Calculations on the (010) surface of MnP-type PdSi (Pnma) (3.5 Å film) with PBEsol yield a DOS within ~0.2 eV of E_F of 0.486 states/eV per atom.

Calculations on the (10-10) surface plane of NiAuSn₂ (P-3m1) (thickness t = 10.9 Å) with r2SCAN yield a DOS within ~0.2 eV of E_F of 0.573 states/eV per atom.

With optB88-vdW, we obtain for CePt₂Si₂ (P4/nmm) a DOS within ~0.2 eV of E_F of 0.793 states/eV per atom.

Calculations on a free-standing 2D crystal of 3R-niobium disulfide (1 monolayer) with LDA (VWN) yield a DOS within ~0.2 eV of E_F of 0.856 states/eV per atom.

Calculations on a (0001) film of Au2Ag (about 14 Å thick ({111} on the underlying cubic axes)) with WC yield a DOS within ~0.2 eV of E_F of 0.278 states/eV per atom.

With PBEsol, we obtain for the (110) surface plane of RhPd (P4/mmm) (thickness t = 5.8 Å) a DOS within ~0.2 eV of E_F of 1.945 states/eV per atom.

With PBEsol, we obtain for the (110) surface plane of titanium nitride (thickness t = 6.0 Å) a DOS within ~0.2 eV of E_F of 0.546 states/eV per atom.

With LDA, we obtain for the (100) surface plane of TiNiSi₂ (Pmn2₁) (thickness t = 5.7 Å) a DOS within ~0.2 eV of E_F of 0.708 states/eV per atom.